At the PBE level, CoAgAlSb [Pmn2_1, orthorhombic] shows a volume of 17.2 Å³ per atom.
According to LDA, SnTeO4 [Cmmm, orthorhombic] has a hole mass (harmonic mean over directions) of 0.614 m_e.
At the PET-OMat-S (machine-learned potential) level, Hf2ZrV2O10 [R3m, rhombohedral] shows a shear modulus (Hill average) of 117.9 GPa, a Young's modulus (Hill average) of 305.0 GPa, an elastic constant C11 of 400.2 GPa, an elastic constant C12 of 142.2 GPa, an elastic constant C13 of 198.9 GPa and an elastic constant C33 of 330.2 GPa.
At the r2SCAN level, a sheet of WNbS2Te2 shows a density of states within about 0.2 eV of the Fermi level of 0.553 states/eV per atom.
At the LDA level, Nb2O5 [Pmmn] (remark: doubtful: it includes the strain energy of another functional's geometry) shows an energy relative to the I4/mmm structure of -166.5 meV/atom.
At the HSE06@PBE level, Zr3Si3N8 [P-6] (+1.6% biaxial strain in the (0001) plane, other dimensions held) shows a calculated smallest direct gap of 3.338 eV.
According to PBE, Pb2CGe [P63mc] (+2.4% uniaxial strain along [1-100]) has a mean transverse strain of -0.791 %.
According to PBEsol, ZrTa2TiSi4 [Pmmm] (at 3 GPa) has a volume of 15.3 Å³ per atom.
At the HSE06@PBE level, ordered Mg0.5Cd0.5S [P3m1, trigonal] shows a calculated band gap of 2.84 eV.
At the PBEsol level, TlScSSe [R3m] (remark: without LO-TO splitting) shows a highest zone-center phonon of 291 cm⁻¹.
According to r2SCAN, ordered AlP0.5As0.25Sb0.25 [P-42m, tetragonal] (-3.6% uniaxial deformation along [110]) has a lowest optical phonon at the zone centre (negative if imaginary) of 91.61 cm⁻¹.
At the PW91 level, MgPdF4 [Cmmm, orthorhombic] (under biaxial strain of +1% in the (010) plane) shows a calculated band gap of 0.00 eV.